CaSn2Ge(SO4)6 (R3) by r2SCANh => calculated bandgap 4.20 eV
Bi₂Br₂CuO₄Y (I-4m2, No. 119) by HSE06 => calculated bandgap 1.97 eV
Cd₁₅Ge₁₆N₃₂Sn (P1, No. 1), start: r²SCAN by GW (G₀W₀@r2SCAN) => calculated bandgap 0.73 eV
ordered Ga₀.₅Al₀.₅F₃ (Fm-3m, No. 225) by r2SCAN => calculated bandgap 7.01 eV